First-principles data

r2SCAN meta-GGA predicts that Sr3Al3Si2 [Cmcm] has a ρλ along the worst axis of 99.7 ×10⁻¹⁶ Ω m².
r2SCAN meta-GGA gives Ca2Pd4Ge3Si [P-4m2] a ρλ along the worst axis of 31.4 ×10⁻¹⁶ Ω m².
r2SCAN meta-GGA predicts that GaNb14Ta [P4/mmm] has a ρλ along the worst axis of 7.29 ×10⁻¹⁶ Ω m².
r2SCAN meta-GGA predicts that AlCoTa4 [P4/mcc] has a ρλ along the worst axis of 18.2 ×10⁻¹⁶ Ω m².
r2SCAN meta-GGA predicts that HfSc2Ca3As6 [C2/m] has a ρλ along the worst axis of 44.2 ×10⁻¹⁶ Ω m².
r2SCAN meta-GGA gives Al3ZnSc2 [Fmmm] a ρλ along the worst axis of 17.3 ×10⁻¹⁶ Ω m².
r2SCAN meta-GGA gives Ca6AgAu3 [P21/m] a ρλ along the worst axis of 33.0 ×10⁻¹⁶ Ω m².
r2SCAN meta-GGA predicts that Ga3Cu4PtLa2 [P-4m2] has a ρλ along the worst axis of 25.4 ×10⁻¹⁶ Ω m².
r2SCAN meta-GGA predicts that Mn4MoTa5 [P4/mmm] has a ρλ along the worst axis of 22.3 ×10⁻¹⁶ Ω m².
r2SCAN meta-GGA gives Rh2GeAs [Pmc21] a ρλ along the worst axis of 49.4 ×10⁻¹⁶ Ω m².
r2SCAN meta-GGA gives AlMn5Ti4 [P4/mmm] a ρλ along the worst axis of 33.8 ×10⁻¹⁶ Ω m² and a transport spin polarization of -34 %.
r2SCAN meta-GGA predicts that Zn3IrCa3 [C2/m] has a ρλ along the worst axis of 34.2 ×10⁻¹⁶ Ω m².
r2SCAN meta-GGA predicts that CuPd8Sr3 [R3m] has a ρλ along the worst axis of 24.7 ×10⁻¹⁶ Ω m².
r2SCAN meta-GGA predicts that ordered MgIn3.75Ga0.25 [P4/mmm] has a ρλ along the worst axis of 15.1 ×10⁻¹⁶ Ω m².
r2SCAN meta-GGA predicts that Ni2P [Pnma] has a ρλ along the worst axis of 13.9 ×10⁻¹⁶ Ω m².
r2SCAN meta-GGA gives Sn4RhNi [P4/mmm] a ρλ along the worst axis of 19.6 ×10⁻¹⁶ Ω m².
r2SCAN meta-GGA predicts that Y2Mg3Ag [Pmm2] has a ρλ along the worst axis of 18.4 ×10⁻¹⁶ Ω m² and a transport spin polarization of 6 %.
r2SCAN meta-GGA predicts that NiGeSe [P21/c] has a ρλ along the worst axis of 82.9 ×10⁻¹⁶ Ω m².
r2SCAN meta-GGA predicts that Cu2Pt9Ta [P4/mmm] has a ρλ along the worst axis of 12.5 ×10⁻¹⁶ Ω m².
r2SCAN meta-GGA gives SnPd4B [Cmc2_1] a ρλ along the worst axis of 20.2 ×10⁻¹⁶ Ω m².
r2SCAN meta-GGA gives AuFe2Sc5 [I4/mcm] a ρλ along the worst axis of 37.9 ×10⁻¹⁶ Ω m² and a transport spin polarization of 10 %.
r2SCAN+rVV10 gives HfPu2Tl3S6 [C2/m] a ρλ along the worst axis of 412 ×10⁻¹⁶ Ω m² and a transport spin polarization of 100 %.
r2SCAN meta-GGA gives Ni4Ti2ZrP4 [Pm] a ρλ along the worst axis of 128 ×10⁻¹⁶ Ω m².
r2SCAN meta-GGA predicts that AlInAg2Pd2Ti2 [P-4m2] has a ρλ along the worst axis of 28.2 ×10⁻¹⁶ Ω m².
r2SCAN meta-GGA gives ZnRh3Ta2 [P-3m1] a ρλ along the worst axis of 21.3 ×10⁻¹⁶ Ω m².
r2SCAN meta-GGA predicts that ZrTiNb2 [P4mm] has a ρλ along the worst axis of 11.5 ×10⁻¹⁶ Ω m².
r2SCAN meta-GGA predicts that AgPt6Pd5 [Immm] has a ρλ along the worst axis of 7.94 ×10⁻¹⁶ Ω m² and a transport spin polarization of 8 %.
r2SCAN meta-GGA predicts that GaZn5Ag4 [P4/mmm] has a ρλ along the worst axis of 11.0 ×10⁻¹⁶ Ω m².
r2SCAN meta-GGA predicts that CrCoPt2 [I4/mmm] has a ρλ along the worst axis of 16.4 ×10⁻¹⁶ Ω m².
r2SCAN meta-GGA gives ordered Zr0.5Ti2.5N2 [C2/m] a ρλ along the worst axis of 22.1 ×10⁻¹⁶ Ω m².
r2SCAN meta-GGA gives ZnNb2Se4 [C2/m] a ρλ along the worst axis of 68.8 ×10⁻¹⁶ Ω m².
r2SCAN meta-GGA gives TiTa3Nb [C2/m] a ρλ along the worst axis of 8.15 ×10⁻¹⁶ Ω m² and a transport spin polarization of 13 %.